crystal & symmetry & system & method & remark & lowest ω_opt(Γ) (< 0 if imaginary) [cm-1] \\
\hline
orthorhombic ordered NbAs0.5P0.5 & Pmm2 & - & PBEsol & - & 81.88 \\
trigonal ordered Cd0.25Hg0.25Zn0.5S & P3m1 & - & PBE & - & 26.64 \\
hexagonal ordered W0.5Mo0.5N & P6_3/mmc & - & PBE & - & 95.73 \\
Nb3CN2 & Immm & - & PET-MAD-S 1.6 (machine-learned potential) & - & -64.87 \\
monoclinic ordered Mg0.25Cd0.5Hg0.25Se & Cm & - & PET-MAD-S 1.6 (machine-learned potential) & - & 25.56 \\
HfTiGe2Si2 & F222 & - & PBEsol & - & 103.8 \\
orthorhombic Hg2ZnTe3 & Imm2 & - & PBE+D3 & - & 18.77 \\
orthorhombic BN & Fmm2 & 2D form, 3 layers & rev-vdW-DF2 & - & -34.90 \\
monoclinic ordered Sn0.5Ge0.5Bi2Se4 & Cm & - & MACE-MPA-0+D3(BJ) (machine-learned potential) & - & 35.75 \\
orthorhombic ordered Zr0.5Ti0.5Si & Pmc2_1 & - & PBE & - & 141.2 \\
Pb2SSe & Pmn21 & - & PET-OMAD-S (machine-learned potential) & doubtful & 19.93 \\
orthorhombic ordered Rb0.5K0.5CuO2 & Amm2 & - & PBEsol & - & 76.62 \\
orthorhombic ordered W0.5Mo0.5Te2 & Pmmn & - & optB88-vdW & - & 18.14 \\
orthorhombic CoNiAl2 & Pmc2_1 & - & PBEsol & - & 72.10 \\
monoclinic BaThTe4 & C2/m & - & MACE-MPA-0 (machine-learned potential) & - & 34.29 \\
orthorhombic Cu2MnSn & Cmcm & - & MACE-MPA-0 (machine-learned potential) & - & 72.54 \\
PtCuAl3 & P3m1 & - & PET-MAD-S 1.6 (machine-learned potential) & - & 124.9 \\
monoclinic ordered PbS0.5Se0.25Te0.25 & C2/m & - & PBEsol & - & 35.18 \\
TaNbN2 & Imm2 & - & PET-MAD-S 1.6 (machine-learned potential) & - & 210.9 \\
monoclinic FeCoB2 & P2_1/m & - & PET-OMat-S (machine-learned potential) & - & 191.8 \\
orthorhombic ZrPbPBr & Pmn2_1 & - & optB88-vdW & - & 33.95 \\
HfTiN2 & C2/m & - & PET-MAD-S 1.6 (machine-learned potential) & - & 123.6 \\
orthorhombic PdNiGeSi & Pmm2 & - & SevenNet-0 (machine-learned potential) & - & 59.24 \\
trigonal PtNiAl3 & P3m1 & - & MACE-MPA-0 (machine-learned potential) & - & 131.2 \\